Formula  Space group  System  Theory  Remark  Result
amorphous mixed oxide of indium, gallium and zinc in the atomic proportions 4:2:3  -  nearest metal to an H on metal at an O vacancy holding one H (charge -1; with two electrons trapped on metals)  r2SCAN ΔSCF  not checked against measurements; a learned potential made the glass; most sites may ionize in a larger cell; some sites include a lasting rearrangement of the glass; most sites are probably less stable than at charge +1  In 3d ΔBE spread (1σ over the 5 selected sites that are In) 0.31 eV
one silicon atom on free-standing single-layer hexagonal BN containing a single nitrogen vacancy  -  the relaxed defect's two sides differ, and one is called the upper, where it lands from above  rev-vdW-DF2 on r2SCAN+rVV10 geometries  -  net spin moment 1 μB
non-crystalline InGaZnO4  -  O atom (bonded to 1 In, 2 Ga and 1 Zn; to 1 In and 2 Ga without the defect; 3.45 Å from the defect) at an O vacancy (charge +2; the missing O was bonded to 2 In and 2 Zn; nearest metals Zn at 2.1 Å, In at 2.3 Å, In at 2.4 Å, Zn at 2.6 Å and Ga at 3.2 Å)  r2SCAN  such values missed their lab check; a learned potential made the glass  ¹⁷O QCC (C_Q) -3.10 MHz; electric field gradient asymmetry parameter 0.56
free pair of neutral tin and tantalum atoms  -  lowest-energy spin-unrestricted solution found  scalar-relativistic r2SCAN  spin-contaminated, so the true ground state's may differ  net unpaired electron count at an internuclear distance of 0.4 Å 3; net unpaired electron count at an internuclear distance of 1.8 Å 1; net unpaired electron count at an internuclear distance of 2 Å 1; net unpaired electron count at an internuclear distance of 2.2 Å 1
quartz (SiO2)  P3221, #154  Ga replacing Si, charge +1, spin 1, about C1 symmetry, nucleus: Si with 4 O at 1.58 to 1.69 Å, 1.69 Å from the atom with the most spin, the lower in isotropic coupling's size of 2 such  PBEsol on HSE06 geometries  HSE06, which gave the structure, may spread the hole too far  ∫(ρ↑ − ρ↓) dV over the atom's Voronoi cell -0.010 electrons
gas-phase reaction SiF3(hmds) → SiF3 + hmds  -  hmds: bis(trimethylsilyl)amido  ωB97M(2)//PBE0-D3(BJ)  not checked against measurements  BDE at 298 K 525.2 kJ mol⁻¹
cuprite Cu2O  -  Er replacing Cu  HSE06  -  nearest-neighbour Er–O distance, charge state +2 2.13 Å; erbium displacement from the lattice site in the +2 charge state 1.12 Å; nearest-neighbour Er–O distance, charge state +1 2.14 Å; erbium displacement from the lattice site in the +1 charge state 1.09 Å; nearest-neighbour Er–O distance, charge state 0 2.14 Å; erbium displacement from the lattice site in the 0 charge state 1.08 Å
amorphous In-Ga oxide (In:Ga = 2:1)  -  Ga atom (bonded to 4 O at 1.81 to 1.86 Å), defect-free, quenched sample 2  r2SCAN  such values missed their lab check; a learned potential made the glass  NQCC C_Q for Ga-71 12.7 MHz; electric field gradient asymmetry parameter 0.74
hydroxylated monoclinic HfO2(-111), with 2.3 terminal OH and 2.3 bridging OH per nm²  -  C atom (bonded to 3 H and C) of intact adsorbed BuPO3H2, coverage 0.76 per nm²  r2SCAN ΔSCF on r2SCAN+rVV10 geometries  its lab check passed, but had no case like this; at best metastable, as a reacted form is lower  C 1s binding energy (referenced to the vacuum level of the adsorbate-free surface, calibrated to one measured line) 289.70 eV
process e⁻ + Sc(NH2)3 → Sc(NH2)2 + NH2⁻ (dissociative attachment, gas phase)  -  -  r2SCAN-D4//ωB97X-D3(BJ)  not checked against measurements  0 K thermochemical limit for the reaction 3.69 eV
the gas-phase dissociative ionization e⁻ + Zn(OSiMe3) → Zn⁺ + OSiMe3 + 2 e⁻  -  -  B2GP-PLYP-D3(BJ)//ωB97X-D3(BJ)  not checked against measurements  0 K thermochemical limit for the reaction 11.40 eV
monoclinic (P21/c) Hf0.5Zr0.5O2 with Ca on 3.12% of the cation sites and compensating vacancies on 1.56% of the O sites  -  clamped to the polar phase's (001) plane at -2% biaxial strain, in its own lowest orientation, one quasi-random Zr16Hf15CaO63 cell  HSE06 on r2SCAN+rVV10 geometries  not checked against measurements  theoretical E_gap (counting any defect levels) 5.33 eV
coherently strained Ir on Nb(110)  -  1 ML thick  r2SCAN+rVV10  -  electron work function 4.74 eV; d_min between first-ML atoms and substrate Nb 2.60 Å; QTAIM (Bader) charge per atom of the first layer -0.62 e; absolute Hirshfeld spin moment per atom of the top layer 0.28 μB; d-band center of the topmost atomic layer (EF = 0) -1.77 eV
the gas-phase dissociative ionization e⁻ + GeEtCl → GeEt⁺ + Cl + 2 e⁻  -  -  PBE0-D3(BJ)//ωB97X-D3(BJ)  not checked against measurements  0 K thermochemical limit for the reaction 10.98 eV
alpha-Al2O3  -  Si replacing O  r2SCAN  -  unpaired electron count at charge +6 0.0; unpaired electron count at charge +4 0.0; unpaired electron count at charge +3 1; unpaired electron count at charge +1 1; unpaired electron count at charge 0 0.0; unpaired electron count at charge -1 1
bimolecular oxidative-addition reaction between RhCl(CO)2(g) and SiH2Cl2(g) producing Rh(SiH2Cl)Cl2(CO)2(g)  -  -  ωB97M-V//ωB97X-D3(BJ)  -  Eckart transmission coefficient for the highest-energy transition state at 100 °C 1; Eckart transmission coefficient for the highest-energy transition state at 200 °C 1; Eckart transmission coefficient for the highest-energy transition state at 300 °C 1; Eckart transmission coefficient for the highest-energy transition state at 400 °C 1
CH2C(CH)O/Ni(111)  -  -  rev-vdW-DF2  this method missed its lab check  ΔEf (vs. CH4(g), H2O(g), H2(g)) 3.65 eV
Mo(110) with 8.0 F per nm² on its terrace  -  etch step *MoOF + *F → MoOF2(g) (the Mo is an adatom, and takes F from the terrace), 1.12 nm² cell  rev-vdW-DF2//r2SCAN+rVV10  not checked against measurements  energy change to the adsorbed product in its lowest-energy binding mode found 0.30 eV
bare TiN (100) substrate  -  surface Ti atom (bonded to 5 N, and to Cl of the adsorbate; 0.1 Å below the adsorbate-free surface's top heavy atom; one of 4 alike) beside intact adsorbed SiCl4, coverage 0.86 × 10¹⁴ cm⁻²  PBEsol ΔSCF on r2SCAN+rVV10 geometries  its lab check passed, but had no case like this; its calibration, in a metal, may not carry over; at best metastable, as a reacted form is lower  Fermi-referenced Ti 2p3/2 XPS binding energy calibrated to a single measured peak 454.77 eV
gaseous NiMe2⁺  -  doublet, cation of: dimethylnickel  ωB97X-D3(BJ)  -  vibrational zero-point energy 1.955 eV
the reaction CH3C(C)CH* + O* → CH3C(C)C* + OH* on Ru(0001)  -  -  r2SCAN+rVV10//rev-vdW-DF2  not checked against measurements  ΔrE for separately adsorbed species 0.85 eV
L12 NbRh3  -  -  r2SCAN  not checked against measurements  contribution of closed hole sheets to the total Fermi surface area 54 %; fraction of the total Fermi surface area in closed electron pockets 46 %
amorphous mixed oxide of indium, gallium and zinc in the atomic proportions 2:2:1  -  H atom (neighbours Ga at 1.58 Å (which has 3 O); nearest O at 2.57 and 2.71 Å) at interstitial H (charge -1; as H on metal; nearest metals Ga at 1.6 Å, In at 2.5 Å, Zn at 3.3 Å, Zn at 3.3 Å and In at 3.3 Å)  HSE06 on r2SCAN geometries  such values missed their lab check, which had only other elements; a learned potential made the glass; usually not the lowest form at this charge  C_Q (e²qQ/h) of ²H 0.078 MHz; electric field gradient asymmetry parameter 0.04
reaction Al(Me-amd)I2* → AlI2* + Me-amd* on Al-terminated θ-CuAl2(001)  -  Me-amd: N,N'-dimethylacetamidinate  optB88-vdW//rev-vdW-DF2  the same calculation in rev-vdW-DF2 missed its lab check; only an estimate, as no saddle converged  ETS − EIS, with the adsorbed reactant as initial state 0.31 eV; apparent activation energy relative to the gas-phase reactant -1.84 eV